| formula | symmetry | case | functional | result |
|---|---|---|---|---|
| Bi4Ta2O11 | P-1 | electrons | HSE06 with spin–orbit coupling | Seebeck coefficient S at T = 600 K and doping concentration 1e+18 cm⁻³ -707 μV K⁻¹; Seebeck coefficient S at T = 600 K and doping concentration 1e+19 cm⁻³ -509 μV K⁻¹; Seebeck coefficient S at T = 600 K and doping concentration 1e+20 cm⁻³ -312 μV K⁻¹; Seebeck coefficient S at T = 600 K and doping concentration 1e+21 cm⁻³ -125 μV K⁻¹ |
| SrCa₂WO₆ | R3 | at 300 K | r2SCAN meta-GGA | Λ_median of heat-carrying phonons 38 nm; median velocity of the phonons responsible for heat conduction 2.9 km s⁻¹; median lifetime of heat-carrying phonons 10 ps |